DFT results

Compound  Space group  Theory  Remark  Heat of formation [eV per atom]
Ga2Al2BiAs3 (gallium aluminum bismuth arsenide)  Fmm2, orthorhombic  DFT (PBE)  doubtful: it includes the strain energy of another functional's geometry  -0.26
LaY5Ta2O14  C2/m  MACE-MPA-0 (machine-learned potential)  -  -3.56
Hf4SnGeSi2O16  P-4m2  MACE-MPA-0 (machine-learned potential)  -  -2.99
Ga4SbP3  P-43m, cubic  revPBE+D3(BJ)  doubtful: it includes the strain energy of another functional's geometry  -0.24